Relaxed structures from a DFT study of In on Al's site near the interface of amorphous Al2O3 on amorphous In3GaZn2O8

They can include metastable forms and reference structures, such as a clean host or a free molecule. Learned potentials proposed many of the starting structures, and made any amorphous part.

A periodic cell (Al51Ga10In31O158Zn20), relaxed in r2SCAN:
270
Lattice="11 0 0 0 11 0 0 0 26.1985" pbc="T T T"
O 7.523 9.436 0.291
O 0.219 9.952 0.257
In 8.246 3.485 0.386
In 2.553 3.695 0.597
O 5.509 7.126 0.625
Zn 3.655 0.315 0.839
Zn 6.955 0.224 0.858
O 9.226 5.138 1.035
Ga 5.706 5.212 1.061
O 1.367 7.598 1.118
In 9.376 9.071 1.104
O 5.92 3.166 1.158
In 3.484 7.45 1.176
O 3.824 5.192 1.417
In 0.104 5.936 1.454
O 9.169 2.204 1.715
Zn 0.034 2.413 1.659
O 3.271 9.611 1.806
O 3.279 2.015 1.931
Zn 1.343 9.806 1.923
O 1.036 3.965 2.284
O 5.82 0.097 2.449
O 9.451 7.454 2.414
O 0.844 0.775 2.583
O 8.817 10.5 2.596
Zn 8.447 5.706 2.722
In 5.317 2.109 2.813
O 6.519 5.609 2.751
O 3.969 7.211 3.229
Zn 4.09 5.148 3.422
Ga 10.297 0.062 3.53
Ga 2.325 1.533 3.487
Zn 8.859 2.718 3.535
O 0.575 6.492 3.631
O 0.24 9.418 3.611
In 4.274 9.441 3.633
O 7.151 1.962 3.945
O 9.436 4.49 4.027
Ga 10.192 7.712 4.123
O 4.694 3.509 4.224
O 6.152 8.909 4.233
In 7.252 10.692 4.165
O 3.525 0.362 4.3
In 0.637 4.415 4.343
Zn 2.311 7.101 4.324
O 10.038 1.495 4.606
In 6.388 6.864 4.568
O 2.638 5.269 4.844
O 1.761 2.569 4.898
O 8.528 7.118 5.013
O 2.933 8.704 5.243
Zn 1.165 9.485 5.362
In 6.312 2.871 5.639
O 8.85 10.162 5.574
O 6.837 4.987 5.688
O 10.84 8.091 5.899
O 6.329 0.485 5.986
Zn 4.293 0.507 6.066
In 8.947 4.999 6.069
In 3.146 3.885 6.21
O 0.096 4.838 6.331
O 5.148 6.926 6.284
In 9.167 1.044 6.479
Zn 1.184 1.577 6.532
O 4.516 2.374 6.63
O 8.136 2.951 6.747
In 8.867 8.407 6.843
O 1.192 10.647 6.852
Zn 0.38 6.567 7.079
In 3.884 8.254 7.143
Zn 5.86 5.481 7.331
O 10.624 1.961 7.535
O 4.29 10.3 7.618
O 2.122 2.834 7.739
O 9.354 6.436 7.661
O 1.782 7.759 7.875
O 7.158 8.739 7.994
In 6.426 10.758 8.001
O 4.168 4.722 8.09
Ga 0.934 9.472 8.213
O 8.355 0.547 8.376
In 3.996 2.556 8.715
In 7.781 2.773 8.848
O 10.177 9.167 8.789
O 5.948 1.715 8.905
O 6.831 4.823 8.921
In 0.385 3.036 9.096
Zn 8.636 5.604 9.261
O 4.367 8.043 9.255
O 9.447 3.856 9.691
Zn 2.289 7.516 9.82
O 1.81 9.663 9.839
In 6.564 8.179 9.93
In 3.948 10.118 9.874
O 3.258 1.085 10.003
In 4.832 5.205 10.064
In 9.286 0.076 10.155
O 6.07 10.225 10.194
Ga 10.163 8.061 10.336
O 10.856 1.364 10.39
O 1.853 3.747 10.382
O 8.508 7.213 10.409
O 0.535 6.913 10.607
Zn 1.494 0.451 10.658
O 4.643 3.25 10.726
Zn 5.965 1.609 10.903
O 7.961 1.665 10.859
O 3.212 6.323 11.061
O 6.017 6.505 11.159
O 9.864 9.526 11.514
Ga 3.009 2.761 11.569
In 9.233 2.957 11.832
In 1.439 5.324 11.827
O 3.73 9.547 12.012
Zn 7.881 6.399 12.14
O 2.109 1.3 12.318
In 4.487 7.49 12.307
O 10.836 4.038 12.383
O 7.94 4.536 12.56
O 5.307 1.238 12.667
O 6.254 8.58 12.667
O 2.906 4.102 12.84
Zn 5.519 10.354 12.789
O 10.008 1.405 13.267
Ga 9.926 8.979 13.295
O 8.711 7.578 13.489
Ga 0.822 1.448 13.576
O 0.631 8.408 13.729
In 2.46 9.5 13.655
O 0.907 5.694 14.001
O 3.4 7.558 14.017
Al 10.945 4.258 14.105
Ga 5.891 2.082 14.162
O 5.673 3.928 14.228
Al 7.527 4.245 14.252
O 7.699 2.44 14.43
Zn 3.834 4.531 14.364
In 7.137 8.517 14.575
O 1.308 10.985 14.587
O 0.923 2.916 14.678
O 6.336 10.455 14.663
O 9.409 9.936 14.815
Al 0.751 7.115 14.942
O 9.43 4.534 14.967
In 9.129 1.089 15.176
O 7.277 5.757 15.308
O 3.044 9.413 15.736
O 5.243 1.593 15.878
O 4.046 5.806 15.916
Al 8.973 5.989 15.918
O 10.204 7.283 15.854
Al 3.628 7.668 15.867
O 5.602 7.723 15.942
O 3.011 3.569 16.233
O 1.908 6.907 16.229
Al 6.128 0.081 16.275
Al 9.755 8.986 16.319
Al 1.809 10.564 16.285
Al 1.216 2.672 16.417
Al 5.777 5.897 16.366
O 10.387 2.086 16.636
O 8.063 8.502 16.623
Al 2.376 5.221 16.709
O 7.822 0.417 16.754
O 2.074 1.206 16.857
Al 4.57 2.93 16.867
O 0.661 4.305 17.049
O 0.273 9.765 16.955
O 5.772 4.217 17.151
Al 9.781 3.578 17.405
O 5.459 9.885 17.399
O 8.889 5.167 17.487
Al 6.515 8.31 17.487
O 8.044 2.901 17.826
O 6.614 6.441 17.945
O 3.825 7.791 17.904
Al 7.269 4.484 18.086
O 2.558 10.331 18.225
Al 7.935 1.237 18.312
O 4.262 2.146 18.384
Al 4.054 9.452 18.377
O 2.531 5.327 18.47
Al 2.634 1.24 18.646
Al 0.81 9.657 18.698
O 1.433 2.558 18.896
Al 2.686 6.986 18.99
O 6.481 0.629 19.111
Al 1.072 4.384 19.095
O 10.205 3.503 19.186
O 1.331 8.059 19.23
O 6.778 8.57 19.244
O 10.113 9.085 19.245
O 9.321 0.902 19.353
O 10.987 5.791 19.388
Al 10.884 1.849 19.597
O 0.691 0.145 19.712
Al 7.176 6.834 19.691
O 7.476 4.803 19.838
Al 5.14 1.632 19.884
Al 10.623 7.457 19.906
Al 9.398 5.066 19.953
O 8.886 6.844 20.074
O 4.498 9.42 20.182
O 3.451 0.943 20.264
Al 6.39 10.039 20.27
Al 9.528 10.377 20.265
O 3.346 6.826 20.628
O 5.94 2.905 20.918
O 1.725 4.38 20.916
O 5.869 6.436 20.865
O 7.988 10.2 21.042
O 5.638 0.456 21.336
Al 6.08 4.688 21.341
Al 4.781 7.833 21.319
O 0.319 1.911 21.351
Al 3.867 10.703 21.456
Al 0.879 0.237 21.618
O 9.8 4.621 21.614
O 0.154 7.383 21.618
Al 2.928 5.455 21.683
O 2.156 9.982 21.769
O 10.377 10.333 21.802
O 6.149 8.812 21.986
Al 1.362 3.073 22.089
O 4.352 4.543 22.221
Al 6.506 1.772 22.257
Al 1.687 8.004 22.367
Al 0.092 5.673 22.512
Al 7.577 9.556 22.631
O 8.164 2.288 22.705
O 3.562 8.204 22.682
O 2.743 2.329 22.761
O 7.163 4.85 22.827
O 1.856 6.238 22.867
Al 8.813 4.083 22.993
O 4.217 10.854 23.227
O 0.588 4.009 23.335
Al 4.032 3.202 23.452
O 8.959 8.848 23.506
Al 10.376 10.016 23.524
O 7.12 0.049 23.598
O 0.798 0.33 23.584
O 5.589 2.352 23.677
O 9.771 5.84 23.742
O 0.77 8.77 23.889
In 2.519 10.25 24.088
O 4.943 6.329 24.151
Al 8.436 1.416 24.267
Al 6.506 5.687 24.256
Al 4.172 7.816 24.272
Al 9.181 7.306 24.425
Al 5.519 10.785 24.377
O 9.321 3.343 24.634
O 9.707 0.282 24.719
O 5.39 9.052 24.831
O 7.496 7.051 24.872
Al 0.053 3.814 24.971
O 3.956 3.316 25.261
O 2.808 8.257 25.332
Al 0.471 0.63 25.403
Al 5.628 2.556 25.585
O 6.564 4.551 25.599
O 7.399 1.766 25.677
Al 0.91 8.297 25.698
O 2.215 0.324 25.788
O 10.204 7.668 25.799
O 5.178 0.708 25.855
O 0.498 2.335 25.91
Al 6.524 8.166 25.865
O 0.997 4.937 25.957

A periodic cell (Al51Ga10In31O158Zn20), relaxed in r2SCAN:
270
Lattice="11 0 0 0 11 0 0 0 26.1985" pbc="T T T"
O 0.226 9.954 0.205
In 8.278 3.451 0.294
O 7.545 9.435 0.284
O 5.51 7.057 0.648
In 2.504 3.644 0.756
Zn 3.764 0.196 0.888
Zn 7.45 0.338 1.098
O 5.907 3.117 1.122
O 9.227 5.045 1.109
Ga 5.71 5.167 1.085
In 9.412 8.991 1.069
In 3.418 7.353 1.159
O 1.263 7.682 1.191
In 0.06 5.952 1.43
O 3.822 5.131 1.46
O 9.049 2.049 1.64
Zn 10.968 2.228 1.584
O 3.278 9.537 1.8
Zn 1.325 9.745 1.895
O 3.289 1.946 1.981
O 5.89 0.116 2.317
O 0.948 3.785 2.299
O 9.401 7.403 2.412
O 0.813 0.677 2.605
O 8.802 10.461 2.55
In 5.321 2.078 2.794
O 6.488 5.551 2.795
Zn 8.419 5.633 2.756
O 3.904 7.15 3.224
Ga 2.301 1.442 3.495
Zn 8.844 2.657 3.476
Zn 4.124 5.117 3.46
O 0.526 6.392 3.615
O 0.198 9.338 3.62
Ga 10.262 10.97 3.583
In 4.199 9.318 3.66
O 7.145 1.909 3.948
O 9.397 4.406 4.043
Ga 10.172 7.645 4.114
O 4.71 3.459 4.235
O 6.115 8.869 4.201
In 7.198 10.651 4.163
O 3.519 0.266 4.301
In 0.603 4.309 4.333
Zn 2.251 7.011 4.324
O 10.013 1.464 4.579
In 6.397 6.83 4.591
O 2.609 5.183 4.823
O 1.762 2.482 4.916
O 8.517 7.076 5.016
O 2.881 8.605 5.26
Zn 1.133 9.423 5.366
O 8.865 10.136 5.511
In 6.303 2.834 5.638
O 6.832 4.95 5.706
O 10.828 8.018 5.896
O 6.325 0.442 5.989
Zn 4.284 0.462 6.062
In 8.941 4.938 6.085
In 3.13 3.827 6.208
O 0.089 4.783 6.322
O 5.13 6.886 6.278
In 9.159 1.018 6.466
Zn 1.187 1.52 6.56
O 4.509 2.326 6.637
O 8.12 2.91 6.755
In 8.878 8.372 6.839
O 1.169 10.593 6.848
Zn 0.373 6.508 7.089
In 3.862 8.201 7.153
Zn 5.847 5.443 7.337
O 10.613 1.938 7.527
O 4.282 10.251 7.609
O 9.35 6.387 7.661
O 2.116 2.794 7.754
O 1.768 7.709 7.888
O 7.156 8.705 7.956
In 6.42 10.73 8.007
O 4.157 4.691 8.09
Ga 0.928 9.428 8.22
O 8.355 0.512 8.368
In 3.996 2.534 8.723
O 10.168 9.123 8.771
O 5.948 1.691 8.918
In 7.779 2.751 8.857
O 6.822 4.803 8.933
In 0.381 3.009 9.101
O 4.37 7.999 9.248
Zn 8.633 5.578 9.271
O 9.448 3.832 9.7
Zn 2.271 7.493 9.837
O 1.81 9.632 9.839
In 6.565 8.144 9.897
In 3.953 10.089 9.864
O 3.264 1.053 9.998
In 4.816 5.205 10.069
In 9.276 0.072 10.16
O 6.079 10.183 10.165
Ga 10.152 8.042 10.336
O 10.866 1.333 10.379
O 1.841 3.737 10.391
O 8.499 7.194 10.402
O 0.519 6.892 10.619
Zn 1.506 0.43 10.663
O 4.633 3.245 10.725
Zn 5.961 1.629 10.918
O 7.962 1.665 10.866
O 3.206 6.316 11.075
O 6.012 6.504 11.167
O 9.857 9.518 11.497
Ga 3.004 2.762 11.581
In 1.434 5.314 11.847
In 9.231 2.96 11.858
O 3.736 9.559 11.996
Zn 7.875 6.41 12.15
O 2.106 1.301 12.319
In 4.491 7.503 12.308
O 10.842 4.031 12.421
O 7.951 4.548 12.568
O 5.3 1.258 12.678
O 6.247 8.605 12.679
Zn 5.516 10.376 12.797
O 2.907 4.095 12.853
O 10.012 1.419 13.274
Ga 9.931 8.993 13.284
O 8.711 7.595 13.482
Ga 0.828 1.476 13.591
In 2.454 9.531 13.632
O 0.635 8.418 13.701
O 0.925 5.697 14.022
O 3.386 7.59 13.999
Al 10.958 4.264 14.148
Ga 5.901 2.096 14.177
O 5.688 3.942 14.214
Al 7.534 4.261 14.262
O 7.712 2.456 14.437
Zn 3.853 4.519 14.371
In 7.156 8.572 14.567
O 1.294 10.994 14.574
O 0.929 2.918 14.72
O 6.384 10.531 14.656
O 9.413 9.96 14.797
Al 0.765 7.14 14.93
O 9.431 4.553 14.988
In 9.147 1.116 15.196
O 7.277 5.767 15.318
O 3.066 9.463 15.7
O 10.216 7.311 15.837
Al 3.647 7.718 15.839
O 5.261 1.643 15.907
O 4.055 5.842 15.88
Al 8.973 6.029 15.917
O 5.622 7.766 15.908
O 3.018 3.593 16.25
O 1.926 6.961 16.217
Al 6.166 0.143 16.276
Al 9.777 9.018 16.3
Al 1.819 10.591 16.267
Al 5.775 5.94 16.366
Al 1.22 2.699 16.484
O 8.086 8.534 16.605
O 10.379 2.122 16.664
Al 2.378 5.257 16.661
O 7.849 0.459 16.793
O 2.06 1.212 16.869
Al 4.55 2.943 16.928
O 0.277 9.806 16.942
O 0.646 4.378 17.003
O 5.741 4.264 17.196
Al 9.771 3.63 17.391
O 5.491 9.94 17.366
O 8.883 5.221 17.494
Al 6.531 8.376 17.46
O 8.037 2.952 17.831
O 3.861 7.861 17.828
O 6.621 6.516 17.93
Al 7.264 4.533 18.088
O 2.591 10.347 18.22
Al 4.095 9.509 18.343
Al 7.944 1.295 18.351
O 4.214 2.11 18.423
O 2.536 5.389 18.414
Al 2.543 1.22 18.715
Al 0.822 9.735 18.691
O 1.435 2.658 18.796
Al 2.67 7.07 18.858
Al 1.073 4.465 19.04
O 1.296 8.096 19.109
O 6.48 0.696 19.154
O 10.212 3.572 19.169
O 6.823 8.685 19.212
O 10.147 9.204 19.298
O 9.34 0.991 19.41
O -0.001 5.86 19.378
O 0.798 0.289 19.616
Al 10.922 1.936 19.592
Al 7.226 6.96 19.64
O 7.494 4.877 19.828
Al 5.091 1.679 19.936
Al 9.416 5.138 19.929
Al 10.659 7.539 19.891
O 8.92 6.925 20.039
O 4.537 9.518 20.143
Al 6.4 10.141 20.287
Al 9.53 10.469 20.313
O 3.374 1.017 20.399
O 3.38 6.957 20.46
O 1.748 4.461 20.837
O 5.946 6.578 20.811
O 5.906 3.03 20.866
O 8.001 10.256 21.084
Al 6.125 4.826 21.233
Al 4.785 7.893 21.24
O 0.493 1.994 21.316
O 5.629 0.578 21.404
Al 2.911 5.624 21.505
Al 3.803 10.649 21.481
O 9.803 4.665 21.585
O 0.173 7.496 21.605
O 2.128 9.88 21.604
Al 1.002 0.292 21.662
O 10.447 10.474 21.81
O 4.406 4.828 22
O 6.102 8.908 21.961
Al 1.399 3.245 22.079
Al 6.388 2.005 22.262
Al 1.731 8.195 22.399
Al 0.083 5.795 22.482
Al 7.552 9.541 22.62
O 3.652 8.098 22.655
O 8.086 2.261 22.772
O 7.161 4.91 22.799
O 1.871 6.307 22.781
O 2.899 2.912 22.923
Al 8.839 4.162 23.004
O 4.084 10.851 23.239
O 0.55 4.104 23.324
O 8.941 8.8 23.423
Al 10.376 9.884 23.44
O 1.118 0.602 23.517
Al 4.191 3.977 23.597
O 5.544 2.712 23.688
O 9.719 5.913 23.663
O 7.062 10.884 23.719
O 0.749 8.822 23.885
Al 8.327 1.181 24.198
In 3.032 1.322 24.249
O 4.772 5.915 24.248
Al 6.518 5.66 24.281
Al 4.052 7.577 24.266
Al 5.4 10.542 24.337
Al 9.134 7.322 24.413
O 9.796 0.222 24.534
O 9.331 3.497 24.638
O 7.423 7.082 24.838
O 5.276 8.845 24.845
Al 0.069 3.799 24.965
Al 0.547 0.523 25.295
O 3.866 3.267 25.344
O 2.726 7.8 25.375
O 4.993 0.738 25.609
O 7.398 1.691 25.643
Al 5.632 2.491 25.573
O 6.62 4.569 25.642
Al 0.958 8.309 25.634
O 0.434 2.26 25.84
O 10.204 7.636 25.768
O 2.249 0.403 25.893
Al 6.496 8.165 25.936
O 0.998 4.884 26.015

A periodic cell (Al51Ga10In31O158Zn20, charge -1, net moment 1 μB), relaxed in r2SCAN:
270
Lattice="11 0 0 0 11 0 0 0 26.1985" pbc="T T T"
O 0.236 9.957 0.196
In 8.278 3.458 0.293
O 7.551 9.436 0.279
O 5.501 7.051 0.631
In 2.499 3.638 0.763
Zn 3.785 0.197 0.902
Zn 7.473 0.356 1.109
O 5.902 3.123 1.124
O 9.219 5.066 1.08
Ga 5.702 5.161 1.085
In 9.418 8.992 1.079
In 3.41 7.354 1.163
O 1.255 7.675 1.183
In 0.068 5.933 1.444
O 3.814 5.131 1.457
O 9.036 2.05 1.633
Zn 10.963 2.2 1.601
O 3.274 9.533 1.797
Zn 1.321 9.753 1.905
O 3.279 1.948 1.984
O 5.881 0.131 2.28
O 0.927 3.785 2.291
O 9.403 7.4 2.412
O 8.806 10.466 2.547
O 0.802 0.662 2.625
Zn 8.418 5.636 2.744
In 5.313 2.082 2.799
O 6.488 5.552 2.782
O 3.896 7.148 3.222
Ga 2.296 1.427 3.503
Zn 8.84 2.66 3.476
Zn 4.127 5.125 3.464
O 0.528 6.382 3.614
O 0.201 9.322 3.621
Ga 10.239 10.942 3.646
In 4.192 9.309 3.666
O 7.141 1.905 3.944
O 9.392 4.415 4.032
Ga 10.178 7.636 4.116
O 4.715 3.469 4.238
O 6.124 8.866 4.165
In 7.19 10.653 4.154
O 3.534 0.266 4.298
In 0.6 4.295 4.339
Zn 2.248 7.007 4.34
O 10.024 1.491 4.576
In 6.404 6.832 4.592
O 2.604 5.178 4.817
O 1.77 2.479 4.92
O 8.523 7.083 5.021
O 2.888 8.6 5.27
Zn 1.141 9.416 5.371
O 8.914 10.155 5.46
In 6.31 2.836 5.642
O 6.833 4.953 5.704
O 10.841 8.01 5.9
O 6.339 0.43 5.991
Zn 4.293 0.456 6.067
In 8.942 4.948 6.083
In 3.144 3.83 6.207
O 0.085 4.776 6.327
O 5.147 6.903 6.287
In 9.164 1.033 6.462
Zn 1.205 1.513 6.567
O 4.517 2.32 6.638
O 8.131 2.92 6.756
In 8.892 8.381 6.838
O 1.188 10.586 6.852
Zn 0.379 6.501 7.103
In 3.866 8.203 7.173
Zn 5.859 5.455 7.342
O 10.632 1.907 7.547
O 4.285 10.259 7.628
O 9.36 6.396 7.665
O 2.125 2.8 7.756
O 1.772 7.705 7.908
O 7.175 8.72 7.964
In 6.424 10.736 8.019
O 4.17 4.691 8.093
Ga 0.939 9.428 8.231
O 8.36 0.522 8.362
In 4.006 2.539 8.726
O 10.178 9.132 8.79
O 5.953 1.694 8.924
In 7.788 2.756 8.86
O 6.835 4.806 8.94
In 0.391 3.017 9.095
Zn 8.643 5.586 9.272
O 4.377 8.005 9.275
O 9.463 3.841 9.706
Zn 2.287 7.488 9.853
In 6.58 8.15 9.909
O 1.815 9.646 9.853
In 3.954 10.104 9.877
O 3.256 1.077 10.023
In 4.839 5.208 10.072
In 9.281 0.062 10.155
O 6.082 10.193 10.191
O 10.848 1.361 10.414
O 1.847 3.726 10.405
O 8.519 7.192 10.421
Ga 10.172 8.041 10.351
Zn 1.486 0.436 10.669
O 4.649 3.249 10.736
O 0.541 6.894 10.651
Zn 5.978 1.646 10.927
O 7.97 1.669 10.871
O 3.223 6.305 11.095
O 6.033 6.499 11.191
O 9.884 9.515 11.519
Ga 3.018 2.733 11.573
In 9.271 2.953 11.839
In 1.455 5.299 11.859
O 3.748 9.56 12.01
Zn 7.89 6.391 12.157
O 2.109 1.279 12.335
In 4.506 7.506 12.31
O 10.851 4.046 12.452
O 7.986 4.533 12.6
O 5.306 1.261 12.688
O 6.263 8.611 12.689
Zn 5.537 10.38 12.777
O 2.909 4.058 12.864
O 10.021 1.426 13.296
Ga 9.944 8.974 13.294
O 8.724 7.575 13.508
Ga 0.838 1.469 13.605
In 2.462 9.529 13.634
O 0.647 8.404 13.729
O 3.4 7.59 14.007
O 0.963 5.675 14.075
Ga 5.91 2.086 14.19
O 5.699 3.934 14.232
Al 10.975 4.255 14.178
Al 7.546 4.244 14.282
Zn 3.865 4.515 14.361
O 7.715 2.446 14.483
In 7.171 8.579 14.568
O 1.292 10.98 14.588
O 0.938 2.902 14.745
O 6.399 10.537 14.663
O 9.42 9.948 14.807
Al 0.781 7.132 14.955
O 9.458 4.53 15.052
In 9.163 1.107 15.208
O 7.292 5.746 15.342
O 3.08 9.462 15.71
Al 3.661 7.716 15.839
O 5.267 1.637 15.923
O 4.063 5.834 15.879
Al 8.982 6.028 15.94
O 10.233 7.302 15.863
O 5.636 7.758 15.911
O 1.944 6.968 16.244
Al 6.179 0.141 16.284
O 3.023 3.586 16.267
Al 9.787 9.01 16.308
Al 1.827 10.582 16.271
Al 5.781 5.931 16.369
Al 1.234 2.69 16.508
O 8.098 8.52 16.616
O 10.392 2.109 16.69
Al 2.39 5.253 16.66
O 7.864 0.448 16.807
O 2.074 1.199 16.879
Al 4.555 2.937 16.937
O 0.654 4.378 17.012
O 0.285 9.8 16.952
O 5.741 4.26 17.211
Al 9.779 3.637 17.374
O 5.502 9.934 17.37
O 8.892 5.23 17.526
Al 6.538 8.368 17.462
O 8.043 2.953 17.827
O 3.88 7.855 17.835
O 6.623 6.512 17.937
Al 7.269 4.532 18.095
O 2.6 10.337 18.232
Al 4.106 9.504 18.345
Al 7.954 1.297 18.355
O 4.217 2.104 18.431
O 2.546 5.385 18.416
Al 2.547 1.21 18.723
Al 0.831 9.733 18.698
O 1.443 2.656 18.789
Al 2.676 7.068 18.852
Al 1.077 4.465 19.035
O 1.302 8.093 19.113
O 6.487 0.696 19.156
O 10.22 3.572 19.163
O 6.829 8.682 19.215
O 10.155 9.206 19.307
O 9.344 0.993 19.419
O 0.009 5.862 19.379
O 0.807 0.293 19.611
Al 10.927 1.937 19.586
Al 7.229 6.957 19.644
O 7.495 4.875 19.834
Al 5.095 1.675 19.94
Al 9.422 5.137 19.916
Al 10.664 7.539 19.894
O 8.925 6.924 20.035
O 4.543 9.517 20.146
Al 6.405 10.139 20.289
Al 9.535 10.471 20.32
O 3.378 1.015 20.407
O 3.383 6.957 20.458
O 1.751 4.456 20.834
O 5.948 6.577 20.813
O 5.909 3.028 20.864
O 8.006 10.254 21.086
Al 6.127 4.824 21.233
Al 4.787 7.892 21.242
O 0.497 1.994 21.312
O 5.635 0.576 21.403
Al 2.911 5.623 21.5
Al 3.805 10.646 21.486
O 9.805 4.669 21.577
O 0.172 7.499 21.608
O 2.129 9.88 21.603
Al 1.009 0.297 21.675
O 10.453 10.477 21.815
O 4.406 4.826 21.992
O 6.106 8.906 21.959
Al 1.399 3.246 22.08
Al 6.391 2.003 22.262
Al 1.732 8.195 22.402
Al 0.081 5.795 22.482
Al 7.551 9.545 22.623
O 3.654 8.1 22.655
O 8.09 2.263 22.762
O 7.162 4.912 22.794
O 1.871 6.305 22.774
O 2.898 2.915 22.922
Al 8.842 4.167 23
O 4.089 10.852 23.239
O 0.545 4.104 23.323
O 8.938 8.798 23.419
Al 10.372 9.879 23.444
O 1.133 0.613 23.518
Al 4.19 3.982 23.594
O 5.543 2.715 23.678
O 9.712 5.915 23.656
O 7.066 10.893 23.715
O 0.752 8.825 23.882
Al 8.336 1.194 24.197
O 4.771 5.921 24.234
In 3.049 1.331 24.26
Al 6.514 5.659 24.277
Al 4.057 7.584 24.27
Al 5.407 10.552 24.342
Al 9.129 7.321 24.415
O 9.801 0.225 24.525
O 9.331 3.491 24.629
O 7.419 7.078 24.837
O 5.284 8.853 24.843
Al 0.069 3.79 24.968
Al 0.559 0.521 25.298
O 3.868 3.279 25.338
O 2.726 7.805 25.37
O 4.992 0.756 25.598
O 7.399 1.702 25.632
Al 5.639 2.511 25.57
O 6.605 4.55 25.623
Al 0.956 8.31 25.637
O 0.424 2.252 25.845
O 10.201 7.649 25.758
O 2.261 0.413 25.899
Al 6.498 8.167 25.941
O 1 4.879 26.008
